Calculated properties

When tetragonal Sn3GaZn4Sr2 (P-4m2) is calculated with HSE06, the density of states within about 0.4 eV of the Fermi level is 0.218 states/eV per atom. We ran r2SCAN+rVV10 on tetragonal HfYSb(001) surface (P4/nmm) (thickness t = 8.1 Å) (remark: doubtful) and found that its density of states within about 0.2 eV of the Fermi level is 0.673 states/eV per atom. We ran PBEsol on Si-site Cr in β-cristobalite silicon dioxide (I-42d) (1 out of 16) and found that its calculated gap between filled and empty levels is 1.452 eV. We ran MACE-MPA-0 (machine-learned potential) on tetragonal Ac2MgO4 (I4/mmm) and found that its lowest optical phonon at the zone centre (negative if imaginary) is 55.98 cm⁻¹. We ran rVV10 on a sheet of HgVO3 (P-1) (2 layers) and found that its cleavage energy is 0.8 J/m2. We ran PBEsol on tetragonal CoRuSc4 (I422) and found that its density of states within about 0.2 eV of the Fermi level is 1.050 states/eV per atom, its shear modulus (Hill average) is 24.07 GPa, its Young's modulus (Hill average) is 66.75 GPa, its elastic constant C11 is 152.8 GPa, its elastic constant C12 is 89.14 GPa and its elastic constant C13 is 57.59 GPa. We ran PBEsol+D3 on orthorhombic Na3KO2 (Imma) (remark: doubtful: it includes the strain energy of another functional's geometry) and found that its formation energy is -1.2 eV/atom. When F-site Br (site 2 of 5) in triclinic AgBaF5 (P-1) (1 out of 20) is calculated with PBEsol, the calculated widest gap near the Fermi level is 4.016 eV and the calculated gap between filled and empty levels is 0.914 eV. We ran r2SCAN on monoclinic AlGa4N2AsP2 (Pm) and found that its density of states within about 0.4 eV of the Fermi level is 0.066 states/eV per atom and its energy of mixing from Ga4AlN2P3 and Ga4AlN2As3 in the R3m structure is 5.130 meV/atom. We ran N12 on In-site Ga in rhombohedral In2Ti5N3 (R-3m) (1 out of 8) and found that its density of states within about 0.4 eV of the Fermi level is 0.534 states/eV per atom. When tetragonal Cu4Ag2Ni(100) surface (I4mm) (thickness t = 6.9 Å) is calculated with HSE06, the calculated band gap is 0.0 eV. When trigonal V2MnBaK2O8 (P-3m1) is calculated with mBEEF, the largest spin moment on one atom is 4.484 μB.